{"formula": "CdHgSSe", "sg": "R3m", "case": "(11-20) surface, 8.6 Å film", "xc": "PBEsol+D3", "ionization potential [eV]": 5.71}